Relaxed structures from a DFT study of Li on Ga's site at the threading screw (c-type) dislocation in GaN (P63mc)

They can include metastable forms and reference structures, such as a clean host or a free molecule. Learned potentials proposed many of the starting structures, and made any amorphous part.

The defect in the dipole's cell (Ga335LiN336), relaxed in r2SCAN:
672
Lattice="17.5781 -19.2567 2.5678 20.6375 19.2567 -2.5087 0 0 10.3674" pbc="T T T"
N 15.38 13.305 -1.381
N 16.966 10.538 -1.335
N 23.314 10.559 -1.304
N 24.896 13.326 -1.29
N 20.14 10.552 -1.242
N 18.548 13.313 -1.182
N 21.722 13.323 -1.157
N 23.293 16.092 -0.987
Ga 13.751 8.703 -0.916
Ga 26.525 8.725 -0.89
N 20.118 16.084 -0.94
Ga 15.347 11.458 -0.794
Ga 15.345 5.952 -0.66
Ga 24.928 5.982 -0.687
Ga 16.942 8.706 -0.683
Ga 23.332 8.725 -0.671
Ga 24.927 11.474 -0.732
Ga 20.137 8.717 -0.6
Ga 18.537 11.461 -0.614
Ga 21.732 11.47 -0.596
Ga 16.939 14.211 -0.561
Ga 18.542 5.965 -0.514
Ga 21.736 5.976 -0.52
Ga 20.128 14.214 -0.454
Ga 23.322 14.221 -0.507
Ga 23.333 3.241 -0.362
Ga 16.954 3.214 -0.332
Ga 20.147 3.224 -0.288
N 4.25 3.242 -0.248
Ga 18.52 16.96 -0.228
Ga 21.705 16.966 -0.219
Ga 12.197 0.462 0.018
Ga 15.384 0.468 -0.013
Ga 18.57 0.471 -0.004
Ga 21.75 0.483 -0.004
N 32.81 3.221 0.045
N 7.496 3.232 0.059
N 9.263 0.389 0.233
Ga 2.632 2.289 0.237
Ga 23.388 -2.265 0.368
Ga 5.828 2.287 0.355
Ga 34.453 2.265 0.403
N 28.29 -3.151 0.487
Ga 13.824 -2.284 0.478
N 9.053 5.953 0.502
N 31.235 5.964 0.488
Ga 26.592 -2.255 0.608
N 29.588 3.223 0.631
Ga 31.249 2.249 0.685
N 10.621 8.708 0.696
N 29.658 8.726 0.738
Ga 24.985 -5.015 0.777
N 8.948 -3.148 0.776
N 10.74 3.216 0.806
N 7.43 -5.928 0.92
Ga 12.242 -5.025 0.907
Ga 10.633 -2.245 0.937
Ga 9.051 2.386 0.872
Ga 7.395 5.033 0.873
Ga 32.875 5.011 0.876
N 28.069 5.961 0.929
N 12.222 5.948 0.971
N 13.793 8.701 1.04
Ga 10.65 -7.774 1.142
Ga 26.572 -7.775 1.079
Ga 8.987 7.781 1.149
N 26.488 8.727 1.066
Ga 28.163 -4.992 1.187
N 31.391 -3.165 1.17
N 15.39 11.446 1.16
N 24.901 11.493 1.223
N 5.814 -3.165 1.317
N 26.519 3.154 1.315
Ga 29.719 5.017 1.318
N 15.373 5.923 1.297
N 24.911 5.946 1.268
N 16.965 8.691 1.272
N 23.318 8.716 1.284
N 18.555 11.463 1.339
Ga 29.742 -7.785 1.45
Ga 9.063 -4.987 1.363
N 13.801 3.139 1.435
Ga 10.583 5.026 1.39
N 18.553 5.934 1.441
N 21.734 5.944 1.434
N 20.141 8.705 1.354
N 21.728 11.478 1.358
N 16.978 14.223 1.392
N 23.31 14.251 1.448
Ga 7.478 -7.774 1.498
N 34.527 -3.172 1.532
Ga 12.164 7.79 1.537
Ga 28.118 7.798 1.545
N 20.139 14.236 1.5
Ga 29.771 -2.211 1.57
N 28.373 0.335 1.602
N 16.973 3.167 1.625
N 23.342 3.177 1.594
Ga 31.334 -5.031 1.699
N 7.164 -0.371 1.665
N 20.157 3.178 1.667
Ga 13.757 10.54 1.65
Ga 26.524 10.562 1.715
N 18.549 16.995 1.725
N 21.715 17.002 1.735
Ga 5.876 -5.033 1.785
N 4.166 -0.39 1.809
Ga 28.181 2.311 1.817
Ga 26.541 5.048 1.801
Ga 15.347 7.785 1.839
Ga 24.935 7.805 1.842
Ga 7.396 -2.253 1.89
N 1.026 -0.409 1.859
N 32.896 -0.382 1.908
N 36.073 -0.411 1.926
N 15.413 0.396 1.943
N 24.981 0.403 1.906
Ga 13.752 5.03 1.866
Ga 16.95 10.531 1.896
Ga 23.336 10.557 1.925
Ga 15.369 13.263 1.851
Ga 24.929 13.316 1.938
N 12.251 0.292 1.973
N 18.588 0.419 1.951
N 21.775 0.424 1.952
Ga 18.545 7.793 1.994
Ga 21.74 7.803 1.996
Ga 20.141 10.546 1.988
Ga 18.544 13.287 2.048
N 29.578 -0.293 2.05
Ga 12.229 2.221 2.051
Ga 16.95 5.043 2.093
Ga 23.342 5.056 2.07
Ga 21.734 13.302 2.072
Ga 4.249 -2.28 2.191
Ga 32.922 -2.297 2.182
N 2.62 2.353 2.193
Ga 20.146 5.052 2.154
Ga 23.323 16.057 2.24
N 15.395 -16.031 2.321
N 18.61 -16.023 2.258
N 17.015 -2.337 2.272
N 20.207 -2.327 2.251
N 23.411 -2.328 2.326
Ga 8.806 0.345 2.308
Ga 15.38 2.289 2.312
Ga 24.952 2.309 2.251
N 5.806 2.381 2.304
Ga 20.128 16.044 2.289
N 13.836 -2.361 2.43
Ga 18.563 2.301 2.388
Ga 21.754 2.309 2.379
N 34.437 2.345 2.365
N 17.002 -13.291 2.511
N 20.213 -13.284 2.514
N 18.612 -5.072 2.48
N 21.811 -5.065 2.527
N 18.609 -10.55 2.609
N 17.01 -7.815 2.63
N 20.212 -7.808 2.615
N 15.417 -5.082 2.582
N 26.646 -2.36 2.577
Ga 2.602 0.463 2.594
Ga 5.718 0.475 2.586
N 13.792 -13.293 2.671
N 23.427 -13.287 2.692
N 15.403 -10.555 2.69
N 21.816 -10.545 2.684
N 25.009 -5.055 2.732
Ga 13.844 -0.459 2.749
Ga 17.003 -0.453 2.692
Ga 26.53 -0.463 2.722
Ga 20.178 -0.446 2.689
Ga 23.36 -0.439 2.705
Ga 34.498 0.445 2.706
Ga 31.396 0.522 2.737
Ga 37.658 0.454 2.674
N 31.221 2.397 2.675
Ga 17.013 -16.974 2.812
N 13.812 -7.818 2.797
N 23.414 -7.801 2.752
N 8.966 2.273 2.828
N 7.424 5.063 2.826
N 32.844 5.061 2.834
N 12.201 -10.541 2.917
N 25.018 -10.547 2.915
N 12.231 -5.093 2.86
N 10.679 -2.422 2.897
N 26.603 -7.795 3.035
Ga 18.612 -3.203 2.971
Ga 21.797 -3.193 3.003
Ga 4.202 3.213 2.979
Ga 15.417 -14.232 3.139
Ga 18.607 -14.223 3.066
Ga 21.794 -14.22 3.149
N 10.609 -7.775 3.1
N 28.203 -5.062 3.143
Ga 15.441 -3.212 3.063
Ga 10.716 -0.536 3.106
N 9.033 7.771 3.108
Ga 17.016 -11.475 3.243
Ga 20.202 -11.467 3.242
Ga 17.025 -5.964 3.201
Ga 20.206 -5.954 3.178
Ga 24.992 -3.177 3.177
Ga 15.429 -8.724 3.345
Ga 18.612 -8.715 3.257
Ga 21.796 -8.708 3.321
Ga 23.388 -5.945 3.305
N 9.01 -4.994 3.324
Ga 7.378 3.181 3.271
Ga 32.863 3.181 3.274
N 29.636 4.999 3.287
Ga 13.828 -11.476 3.397
Ga 23.386 -11.466 3.402
N 29.786 -7.795 3.407
Ga 13.851 -5.978 3.383
Ga 12.3 -3.243 3.362
N 10.628 4.974 3.352
Ga 24.976 -8.71 3.536
N 7.434 -7.758 3.456
N 29.925 -2.474 3.509
N 12.205 7.757 3.495
N 28.071 7.781 3.502
Ga 12.239 -8.71 3.574
Ga 26.559 -5.951 3.604
N 31.413 -5.08 3.649
N 13.788 10.535 3.607
Ga 10.653 -11.473 3.688
Ga 10.654 -5.938 3.727
N 5.845 -4.982 3.744
Ga 28.196 -3.241 3.711
Ga 8.98 5.928 3.726
Ga 31.289 5.93 3.715
N 26.489 10.557 3.671
N 7.43 -2.172 3.849
N 27.969 2.224 3.761
N 13.796 4.989 3.824
N 26.465 5.027 3.756
N 15.376 7.768 3.795
N 24.899 7.795 3.796
N 16.961 10.542 3.85
N 15.366 13.315 3.805
Ga 9.064 -8.7 3.903
Ga 28.151 -8.711 3.87
Ga 29.682 3.164 3.904
N 18.551 7.783 3.948
N 21.726 7.793 3.949
Ga 10.573 8.703 3.923
N 20.139 10.551 3.942
N 23.314 10.559 3.879
N 24.896 13.325 3.894
Ga 29.751 -5.967 4.042
Ga 9.078 -3.168 3.981
N 12.241 2.179 3.996
Ga 10.564 3.14 3.998
N 16.966 5.014 4.047
N 23.306 5.036 4.023
Ga 29.704 8.71 3.966
N 18.545 13.31 4.003
N 21.722 13.322 4.027
Ga 7.478 -5.934 4.147
N 32.989 -2.28 4.122
N 4.256 -2.233 4.147
N 20.138 5.028 4.107
Ga 29.746 -0.705 4.19
N 24.869 2.274 4.202
Ga 12.154 5.935 4.198
Ga 28.118 5.953 4.155
N 20.117 16.082 4.244
N 23.294 16.091 4.197
N 15.381 2.248 4.266
N 18.556 2.266 4.342
N 21.723 2.275 4.332
Ga 13.749 8.704 4.268
Ga 26.526 8.72 4.294
Ga 31.392 -3.296 4.426
Ga 15.341 11.464 4.389
Ga 5.896 -3.177 4.542
N 2.649 0.503 4.546
N 5.851 0.537 4.519
Ga 26.506 3.242 4.538
Ga 15.343 5.953 4.523
Ga 24.926 5.981 4.496
Ga 16.939 8.709 4.501
Ga 23.332 8.724 4.513
Ga 24.927 11.472 4.451
N 16.972 -0.491 4.647
N 20.148 -0.484 4.642
N 34.512 0.491 4.643
N 37.68 0.493 4.627
Ga 20.136 8.718 4.584
Ga 18.536 11.461 4.57
Ga 21.732 11.469 4.588
Ga 16.934 14.21 4.625
N 13.774 -0.509 4.705
N 23.295 -0.483 4.654
N 26.363 -0.493 4.661
N 31.302 0.367 4.693
Ga 13.741 3.202 4.657
Ga 18.539 5.967 4.67
Ga 21.732 5.978 4.663
Ga 20.126 14.213 4.73
Ga 23.322 14.221 4.677
N 17.004 -16.915 4.769
Ga 34.526 -3.231 4.768
Ga 23.32 3.243 4.819
N 18.594 -3.229 4.926
Ga 7.506 -0.403 4.903
Ga 27.965 0.506 4.867
N 4.251 3.243 4.936
Ga 16.95 3.215 4.851
Ga 20.139 3.227 4.895
Ga 18.513 16.958 4.949
N 18.605 -14.175 5.021
N 15.39 -3.235 5.019
N 21.795 -3.225 4.959
Ga 4.259 -0.449 5.043
Ga 21.703 16.966 4.964
N 15.404 -14.184 5.094
N 21.803 -14.165 5.103
N 20.209 -5.966 5.132
N 24.999 -3.221 5.134
Ga 1.06 -0.459 5.089
Ga 32.925 -0.508 5.134
N 10.464 -0.406 5.087
Ga 24.852 0.516 5.144
N 17.006 -11.445 5.197
N 20.21 -11.438 5.195
N 18.609 -8.705 5.21
N 17.003 -5.97 5.156
Ga 36.091 -0.469 5.162
Ga 12.196 0.462 5.202
Ga 15.38 0.468 5.171
Ga 18.559 0.471 5.179
Ga 21.723 0.484 5.179
N 7.497 3.233 5.243
N 32.771 3.169 5.237
N 15.403 -8.71 5.299
N 21.815 -8.704 5.276
N 13.794 -5.968 5.34
N 23.416 -5.964 5.262
N 12.165 -3.209 5.326
N 13.802 -11.452 5.353
N 23.413 -11.446 5.357
N 9.264 0.39 5.417
Ga 2.633 2.289 5.42
Ga 15.41 -16.064 5.549
Ga 18.6 -16.051 5.486
N 12.197 -8.71 5.531
N 25.017 -8.714 5.493
Ga 17.002 -2.285 5.501
Ga 20.186 -2.28 5.479
Ga 5.829 2.288 5.539
N 10.606 -11.476 5.646
N 26.616 -5.956 5.564
Ga 23.367 -2.266 5.55
Ga 34.449 2.253 5.594
Ga 17.01 -13.306 5.741
Ga 20.194 -13.297 5.743
N 10.59 -5.94 5.687
Ga 18.606 -5.038 5.71
N 28.215 -3.182 5.661
Ga 13.822 -2.285 5.662
N 31.224 5.946 5.671
N 9.054 5.956 5.686
Ga 18.606 -10.547 5.839
N 28.198 -8.722 5.828
Ga 20.202 -7.79 5.845
Ga 15.423 -5.042 5.812
Ga 21.792 -5.032 5.756
Ga 26.539 -2.252 5.783
Ga 13.829 -13.312 5.898
Ga 23.378 -13.3 5.918
Ga 15.421 -10.554 5.92
Ga 21.793 -10.543 5.913
N 9.02 -8.707 5.859
Ga 17.016 -7.796 5.861
N 29.573 3.157 5.851
N 10.621 8.714 5.88
N 29.657 8.721 5.922
Ga 13.83 -7.797 6.027
Ga 23.389 -7.787 5.981
N 29.784 -5.946 5.999
Ga 24.972 -5.022 5.961
N 8.947 -3.149 5.96
Ga 31.243 2.145 6.01
N 10.74 3.218 5.99
Ga 12.236 -10.555 6.144
Ga 24.979 -10.551 6.144
N 7.43 -5.93 6.104
Ga 12.241 -5.027 6.091
Ga 10.632 -2.246 6.121
Ga 9.052 2.387 6.056
Ga 7.395 5.035 6.057
Ga 32.861 4.984 6.058
N 28.068 5.949 6.108
N 12.222 5.951 6.155
N 13.792 8.707 6.224
N 26.489 8.724 6.249
Ga 10.649 -7.777 6.327
Ga 26.567 -7.781 6.264
Ga 8.988 7.784 6.333
N 15.385 11.458 6.343
Ga 28.142 -5.001 6.374
N 31.332 -3.133 6.36
N 24.901 11.493 6.407
Ga 9.062 -4.988 6.547
N 5.814 -3.166 6.501
N 26.473 3.181 6.499
Ga 29.715 4.993 6.507
N 15.371 5.926 6.48
N 24.901 5.956 6.451
N 16.962 8.696 6.455
N 20.137 8.709 6.538
N 23.314 8.721 6.467
N 18.551 11.469 6.523
N 21.725 11.481 6.542
Ga 29.738 -7.783 6.633
N 13.799 3.141 6.619
Ga 10.583 5.028 6.574
N 18.55 5.938 6.625
N 21.727 5.95 6.618
N 16.97 14.235 6.58
N 23.308 14.252 6.632
Ga 7.479 -7.776 6.682
N 34.517 -3.185 6.722
Ga 29.665 -2.19 6.719
Ga 12.164 7.792 6.721
Ga 28.118 7.791 6.727
N 20.135 14.239 6.684
N 7.165 -0.372 6.849
N 16.969 3.169 6.808
N 23.32 3.189 6.777
Ga 13.755 10.546 6.834
Ga 31.317 -5.01 6.879
N 28.038 0.372 6.855
N 20.147 3.182 6.851
Ga 26.524 10.56 6.898
N 18.541 16.999 6.905
N 21.711 17.003 6.919
Ga 5.876 -5.034 6.969
N 1.036 -0.409 7.044
N 4.17 -0.391 6.993
N 32.967 -0.403 7.037
Ga 28.111 2.312 6.983
Ga 13.751 5.031 7.05
Ga 26.529 5.059 6.983
Ga 15.346 7.788 7.023
Ga 24.931 7.811 7.025
Ga 15.361 13.276 7.033
Ga 7.396 -2.254 7.074
N 36.103 -0.412 7.116
N 15.409 0.396 7.127
N 18.578 0.42 7.135
N 21.749 0.428 7.137
N 24.907 0.426 7.104
Ga 16.946 10.537 7.078
Ga 23.334 10.56 7.109
Ga 24.928 13.316 7.121
N 29.24 -0.285 7.231
N 12.249 0.292 7.157
Ga 12.228 2.221 7.235
Ga 18.542 7.796 7.178
Ga 21.737 7.808 7.179
Ga 20.138 10.55 7.172
Ga 18.538 13.294 7.231
Ga 16.948 5.045 7.276
Ga 20.142 5.055 7.337
Ga 23.335 5.064 7.253
Ga 21.731 13.304 7.255
N 18.611 -16.022 7.442
Ga 4.249 -2.28 7.374
N 20.2 -2.327 7.435
Ga 32.91 -2.249 7.354
Ga 24.924 2.325 7.436
N 2.624 2.353 7.377
Ga 23.319 16.058 7.424
N 15.392 -16.032 7.506
N 17.012 -2.337 7.456
N 23.398 -2.323 7.51
Ga 8.806 0.346 7.492
Ga 15.378 2.29 7.496
N 5.808 2.382 7.488
Ga 20.121 16.048 7.47
N 13.834 -2.362 7.614
Ga 18.558 2.302 7.571
Ga 21.742 2.312 7.562
N 34.446 2.341 7.553
N 16.999 -13.292 7.695
N 20.213 -13.284 7.698
N 18.61 -5.073 7.664
N 21.809 -5.065 7.711
N 18.608 -10.551 7.793
N 17.008 -7.817 7.814
N 20.212 -7.808 7.799
N 15.416 -5.083 7.766
N 26.617 -2.326 7.763
Ga 2.607 0.463 7.778
Ga 5.72 0.475 7.77
N 13.78 -13.307 7.854
N 23.428 -13.285 7.876
N 15.399 -10.56 7.874
N 21.817 -10.544 7.868
N 23.415 -7.798 7.937
N 25.008 -5.047 7.917
Ga 13.842 -0.46 7.933
Ga 16.998 -0.454 7.877
Ga 20.166 -0.446 7.874
Ga 23.332 -0.434 7.889
Ga 26.482 -0.423 7.871
Ga 34.488 0.419 7.865
Ga 37.668 0.455 7.86
N 31.221 2.465 7.925
Ga 17.013 -16.975 7.995
N 13.81 -7.822 7.981
N 12.23 -5.094 8.043
N 8.967 2.273 8.012
N 7.425 5.064 8.01
N 32.861 5.094 8.011
N 12.196 -10.549 8.101
N 25.02 -10.542 8.1
N 10.678 -2.423 8.081
Li 31.783 0.696 8.068
Ga 18.607 -14.222 8.25
N 26.608 -7.779 8.221
Ga 15.439 -3.213 8.246
Ga 18.609 -3.204 8.155
Ga 21.792 -3.193 8.187
Ga 4.204 3.214 8.162
Ga 15.414 -14.235 8.323
Ga 21.795 -14.218 8.333
N 10.608 -7.777 8.284
N 28.21 -5.012 8.337
Ga 10.715 -0.536 8.29
N 9.034 7.772 8.291
Ga 17.014 -11.476 8.427
Ga 20.202 -11.466 8.426
Ga 18.612 -8.716 8.441
Ga 17.024 -5.966 8.385
Ga 20.205 -5.955 8.361
Ga 24.989 -3.168 8.357
Ga 32.865 3.209 8.443
Ga 15.427 -8.728 8.528
Ga 21.797 -8.707 8.505
Ga 23.389 -5.942 8.489
N 9.01 -4.995 8.508
Ga 12.299 -3.244 8.546
Ga 7.379 3.182 8.455
N 10.629 4.975 8.535
N 29.633 5.047 8.462
Ga 13.823 -11.485 8.581
Ga 23.387 -11.463 8.586
N 7.434 -7.76 8.639
N 29.785 -7.781 8.59
Ga 13.85 -5.98 8.567
Ga 24.98 -8.702 8.72
N 29.939 -2.354 8.705
N 12.206 7.757 8.679
N 28.068 7.793 8.684
Ga 12.237 -8.715 8.757
Ga 26.568 -5.929 8.787
N 31.404 -5.049 8.83
N 13.792 10.533 8.79
Ga 10.649 -11.484 8.872
Ga 10.653 -5.94 8.91
N 5.845 -4.983 8.928
Ga 28.212 -3.174 8.894
N 28.013 2.268 8.94
N 26.473 5.036 8.941
Ga 8.981 5.929 8.909
Ga 31.297 5.944 8.892
N 26.488 10.561 8.854
N 7.428 -2.173 9.033
Ga 29.945 -0.49 9.031
Ga 29.737 3.2 9.02
N 13.797 4.989 9.008
N 15.378 7.767 8.978
N 24.899 7.797 8.981
Ga 9.063 -8.703 9.086
Ga 28.153 -8.704 9.054
N 18.554 7.781 9.131
N 21.727 7.793 9.133
Ga 10.574 8.704 9.107
Ga 29.705 8.715 9.148
Ga 29.75 -5.951 9.224
Ga 9.077 -3.169 9.165
N 12.243 2.179 9.18
Ga 10.566 3.14 9.182
N 16.968 5.013 9.231
N 23.311 5.035 9.208
Ga 7.477 -5.935 9.331
N 4.254 -2.233 9.33
N 32.975 -2.24 9.317
N 20.142 5.026 9.291
Ga 28.123 5.968 9.339
N 24.895 2.281 9.39
Ga 12.155 5.935 9.382
N 15.384 2.248 9.45
N 18.562 2.265 9.526
N 21.736 2.273 9.517
Ga 31.384 -3.265 9.599
Ga 5.894 -3.177 9.726
N 2.642 0.502 9.731
N 5.848 0.536 9.703
Ga 26.524 3.26 9.726
N 16.98 -0.49 9.832
N 20.167 -0.482 9.829
N 23.343 -0.478 9.844
N 26.507 -0.446 9.845
N 34.457 0.487 9.84
N 37.663 0.493 9.815
Ga 13.743 3.201 9.841
Ga 34.514 -3.214 9.942
N 13.777 -0.508 9.889
N 17.011 -16.914 9.952
N 31.222 0.481 9.998
Ga 28.026 0.638 10.035
N 18.601 -3.226 10.11
N 21.811 -3.22 10.144
Ga 7.505 -0.404 10.087
N 18.609 -14.173 10.204
N 15.393 -3.233 10.203
Ga 4.255 -0.449 10.226
N 15.41 -14.181 10.278
N 21.806 -14.163 10.287
N 17.006 -5.968 10.339
N 20.215 -5.962 10.316
N 25.035 -3.202 10.321
Ga 1.05 -0.459 10.272
Ga 32.85 -0.486 10.308
Ga 36.065 -0.467 10.336
N 10.464 -0.406 10.271
Ga 24.914 0.515 10.313
N 17.009 -11.443 10.38
N 20.212 -11.436 10.379
N 18.612 -8.703 10.394
N 23.426 -5.956 10.446
N 13.809 -11.44 10.535
N 23.415 -11.444 10.54
N 15.406 -8.705 10.482
N 21.819 -8.7 10.459
N 13.796 -5.965 10.523
N 12.167 -3.208 10.51
Ga 15.413 -16.065 10.729
Ga 18.603 -16.049 10.669
N 12.2 -8.704 10.714
N 25.022 -8.709 10.677
N 26.632 -5.943 10.746
Ga 17.006 -2.284 10.685
Ga 20.195 -2.279 10.663
N 10.61 -11.462 10.829
Ga 17.014 -13.305 10.924
Ga 20.196 -13.295 10.927
N 10.591 -5.938 10.87
Ga 18.61 -5.036 10.894
Ga 21.799 -5.029 10.94
Ga 18.608 -10.546 11.023
N 9.02 -8.702 11.043
N 28.201 -8.72 11.011
Ga 17.019 -7.793 11.044
Ga 20.205 -7.788 11.029
Ga 15.425 -5.04 10.996
Ga 13.839 -13.299 11.08
Ga 23.379 -13.299 11.102
Ga 15.426 -10.548 11.103
Ga 21.795 -10.541 11.097
Ga 13.833 -7.794 11.21
Ga 23.393 -7.783 11.165
N 29.799 -5.948 11.181
Ga 12.241 -10.548 11.327
Ga 24.982 -10.548 11.327
